formula, symmetry, system, functional, remark, result
clean (100) surface of TiN, -, "reaction MoCl5 → MoCl4* + Cl* at a full inhibitor layer of 1-hexyne (bound by BuCCH → C6H9* + ½ H2; 5.6 per nm²), lateral cell area 1.78 nm², under 10 Pa of gas", transition-state theory on r²SCAN+rVV10, "not checked against measurements; from a constrained structure, not a true saddle; the inhibitors move aside, over an unknown barrier; the rate leaves out the wait in a deeper state, so may be far too fast; the top may be a constrained point on the way into the layer; with estimated vibrations", log10 of the back-reaction rate constant in s⁻¹ at 400 °C -7.4; log10 of the probability of reaction per gas-surface collision at 400 °C -3.0
cubic Cu, "Fm-3m, cubic", "freestanding (100) thin film (t = 0.72 nm), slab of 4 atomic layers, ordered Cl adlayer (7.8 atoms/nm²) on the top surface, 300 K, transport along [001]", RPBE on rescaled r²SCAN geometries, not checked against measurements, G_ball/W 6.43 G₀/nm; ballistic conductance per unit cross-sectional area 0.678 ×10¹⁵ S/m²; specific ballistic conductance (G/A) divided by its bulk value 0.645; σ/σ_bulk (same constant τ) 0.445; ballistic conductance normalised by that of the bare film for the same transport direction 0.652
a-In-Ga-O (cation ratio In:Ga = 1:2), -, "O atom (bonded to 2 In and 2 Ga at 1.98 to 2.34 Å), sample 2, generated by quenching, no defect introduced", HSE06 on r²SCAN geometries, such values missed their lab check; a learned potential made the glass, ¹⁷O C_Q -3.75 MHz
Cl2 adsorbate on a clean RuAl(110) substrate, -, "coverage 1.00 per nm², reacted: split into 2 × Cl (on Al and Ru), 1 Cl-Cl bond opened", RPBE, -, "shortest interfacial Cl-Ru bond, adsorbate Cl to substrate Ru 2.52 angstrom"
beta-Si3N4, -, "Pt_Si defect, N↑ − N↓ equivalent to 0 μB at q = -2 and 1 μB at q = -3", r²SCAN + one-dimensional multiphonon theory with HSE06 coupling, "the spin is unsure; one vibration describes it poorly; the repulsion is overstated; depends on where the coupling is taken; such values missed their lab check badly, and real capture can be far faster", "direct nonradiative multiphonon electron capture cross section at room temperature, initial charge state -2 3.2e-22 cm²"
gaseous StBu, -, name: tert-butanethiyl radical, ωB97M-V without VV10//ωB97X-D3(BJ), -, μ 1.82 D
amorphous In-Ga-Zn oxide (In:Ga:Zn = 1:3:2), -, "O atom (bonded to 2 Ga and 1 Zn; 3.00 Å from the defect) at interstitial H (charge -1; as H on metal; nearest metals Ga at 1.5 Å, Zn at 2.5 Å, In at 2.5 Å, Ga at 3.0 Å and Zn at 3.4 Å)", HSE06 on r²SCAN geometries, such values missed their lab check; a learned potential made the glass; usually not the lowest form at this charge, ¹⁷O C_Q 5.06 MHz
wurtzite AlN, P63mc, "B on N's site, charge +4, B relaxed off the site, like an interstitial beside a vacancy, no free-carrier scattering, 1e20 defects/cm³, averaged over directions", PBEsol (partly with r²SCAN force constants) + T-matrix and Boltzmann transport, the same calculation in r2SCAN missed its lab check on dopants that give free carriers, lattice thermal conductivity at room temperature with defect scattering from the mass difference only 310 W m-1 K-1